Calculated properties

[Ga(C$_{2}$H$_{3}$N$_{3}$)(H$_{2}$O)$_{5}$]³⁺ dissolved in water, octahedral, singlet, ligand bound by 1 ring N, protonated at ring N; ligand, in any protonation state: 1,2,4-triazole | ωB97M-V/SMD//B3LYP-D4 with no outer waters | Ga–N(ring) Wiberg bond index 0.48 | lowest Ga–O(H2O) WBI 0.39 | maximum gallium–water bond order (Wiberg) 0.40
[Ga(C$_{2}$H$_{4}$N$_{4}$)(OH)(H$_{2}$O)$_{4}$]2+ cation in aqueous media, octahedral, singlet, ligand bound by 1 ring N, protonated at ring N; ligand, in any protonation state: 3-amino-1,2,4-triazole | ωB97M-V/SMD//B3LYP-D4 with no outer waters | Ga–N(ring) Wiberg bond index 0.48 | Wiberg bond order of the Ga–hydroxide bond 0.65 | lowest Ga–O(H2O) WBI 0.34 | maximum gallium–water bond order (Wiberg) 0.36